| Crystal | Space group | Theory | Remark | Formation energy per atom [eV per atom] |
|---|---|---|---|---|
| Sn2SSeTe2 | P3m1, #156 | r2SCAN+rVV10 | - | -0.3 |
| Cd2OSe | Pnma | r2SCAN+rVV10 | - | -0.9 |
| ZrTi$_{2}$C | Cmmm | DFT (LDA) | - | -0.4 |
| FeCo$_{2}$Sn$_{4}$ | I4/mmm | DFT-PBEsol | - | 0.1 |
| MgY$_{2}$HfO$_{6}$ | R$\bar{3}$ | WC | doubtful: it includes the strain energy of another functional's geometry | -3.5 |
| Ag$_{2}$AuIn | P4/mmm | AM05 | - | -0.1 |
| Nb$_{4}$Co$_{5}$Ir$_{3}$ | P2/m | DFT-PBEsol | - | -0.3 |
| Ru$_{3}$Ni$_{3}$Ge$_{2}$Si | P$\bar{6}$2m | SCAN | doubtful: it includes the strain energy of another functional's geometry | -0.4 |
| TaNb$_{2}$C$_{3}$ | P$\bar{6}$m2 | DFT (r2SCAN) | - | -0.3 |
| WMoRh$_{2}$ | P4/mmm | DFT (r2SCAN) | - | -0.2 |
| KCsS | P63/mmc | DFT (LDA) | - | -1.2 |
| CuAgZnSiS$_{4}$ | I$\bar{4}$ | hybrid DFT (HSE06) | doubtful: it includes the strain energy of another functional's geometry | -0.6 |
| PdAuAg | I4mm | DFT (r2SCAN) | - | -0.1 |
| Ba$_{4}$SeS$_{2}$Te | Pmmm | MACE-MPA-0 (machine-learned potential) | - | -2.0 |
| Nb$_{2}$P$_{3}$ | P$\bar{6}$m2 | DFT (r2SCAN) | - | -0.8 |
| NaLa$_{2}$TlTe$_{4}$ | P2/m | DFT (r2SCAN) | - | -1.5 |
| NbV$_{2}$C$_{2}$ | R$\bar{3}$m | SG4 | - | -0.6 |
| Ba$_{2}$AuCu | Amm2 | DFT (LDA) | - | -0.4 |
| La3Sb2S | P-3m1 | DFT (LDA) | - | -1.6 |
| HgMg$_{4}$SSe$_{4}$ | R3m | DFT-PBEsol | - | -1.0 |
| CaTa$_{2}$O$_{6}$ | C2/m | DFT-PBEsol | - | -3.1 |
| VPd$_{2}$Ni$_{2}$ | C2/m | PET-OMat-S (machine-learned potential) | - | -0.2 |
| MnVF$_{6}$ | R$\bar{3}$ | DFT (r2SCAN) | - | -3.1 |
| YLi$_{5}$F$_{8}$ | I$\bar{4}$m2 | hybrid DFT (HSE06) | - | -3.4 |